otherwise clean (110)-oriented AlAs surface, reaction C2H5* + H* → C2H6(g) (recombinative desorption) at two top atoms that face each other across a trough (Al-C2H5 and As-H), 1.36 nm² surface cell by r2SCAN+rVV10 → ΔE_ZPE of activation -0.07 eV, ΔZPE of reaction (to separated products) 0.08 eV
hydroxylated cubic bixbyite In2O3(111) with 3.4 bridging OH groups per nm², reaction O-InCl2* + H2O → O-InCl(OH)* + HCl (co-reactant's ligand exchange; following O-H* + InCl3 → O-InCl2* + HCl; the grafted In is bonded to one O and one OH of the surface), 1.78 nm² surface cell by r2SCAN+rVV10 (remark: the saddle may be that of another motion) → change in activation energy on including ZPE, with the adsorbed state as the initial state -0.11 eV, ZPE correction to the transition state energy, referenced to the separated reactants -0.04 eV
clean NiO(100), etch step CH3F(g) → CH3 (on 1 Ni) + F (on 1 Ni) (CH3F breaking its C-F bond), 1.38 nm² surface cell by r2SCAN+rVV10 (remark: no Hubbard U) → ZPE(TS) − ZPE(adsorbed state) -0.17 eV, ZPE correction to the transition-state energy (vs. separated reactants) -0.12 eV, zero-point energy correction to the pre-reaction adsorption energy 0.05 eV, ZPE correction to the reaction energy (separated reactants → product) -0.05 eV
InN (0001) growth surface, 2×2, with N adatoms and H surface coverage, reaction Ga(CH3)3(g) + H* → Ga(CH3)2* + CH4(g) (exchange with a surface group; the molecule's C atom bonds to the surface group's H atom, and the rest of the molecule stays on the surface) at a surface N adatom, 1.30 nm² surface cell by r2SCAN+rVV10 → zero-point contribution to the activation energy from an intermediate -0.15 eV, ZPE correction to the transition state energy, referenced to the separated reactants -0.09 eV, ΔZPE_ads before reaction 0.03 eV, zero-point vibrational contribution to the energy of reaction, from isolated reactants to isolated products 0.00 eV
Ni(111) bearing 1.2 terrace Br per nm², etch step *Ni + *Br → NiBr(g) (the Ni is an adatom, and takes Br from the terrace), 0.83 nm² surface cell by r2SCAN+rVV10 → ZPE correction to Ea -0.01 eV
β-Si3N4(0001) with 6.0 Cl and 6.0 NH per nm², etch step (*N)2(*NH)SiCl + H2O(g) → (*N)2SiCl(OH)···*NH2 (H2O adding across the Si-N back bond (to *NH)), 1.50 nm² cell by r2SCAN+rVV10 → ΔE_ZPE, adsorbed reactant to TS -0.02 eV, zero-point energy correction to the TS energy with respect to the isolated reactants 0.02 eV, ZPE correction to E_ads (before reaction) 0.03 eV
hydroxylated h-La2O3(0001) with 10.0 OH/nm², reaction O-H* + O-Zr(NMe2)3* → (O)2Zr(NMe2)2* + HNMe2 (later ligand exchange; following O-H* + Zr(NMe2)4 → O-Zr(NMe2)3* + HNMe2; the grafted Zr is bonded to one O and two OH of the surface), 1.20 nm² surface cell by r2SCAN+rVV10 → ΔE_ZPE of activation -0.10 eV, ΔZPE of reaction (to separated products) 0.03 eV
bare Cu(111), reaction Co(C5H5)(CO)* → Co(C5H5)* + CO* (further dissociation; following CoCp(CO)2 → Co(C5H5)(CO)* + CO*; the grafted Co is bonded to three Cu of the surface), 0.88 nm² cell by r2SCAN+rVV10 → ΔE_ZPE of activation -0.05 eV, zero-point energy correction to the reaction energy -0.05 eV